{"formula": "cubic AuZn", "sg": "P213", "case": "neutral gold vacancy defect, 32-atom cell, Zn-rich", "xc": "DFT-PBEsol", "E_f [eV]": 0.59}
{"formula": "AgCu2I4", "sg": "P-42m", "case": "Zn substituting for Cu, 1 in 8", "xc": "rev-vdW-DF2", "mean density of states in a window of roughly ±0.4 eV centred on E_F [states/eV per atom]": 0.695}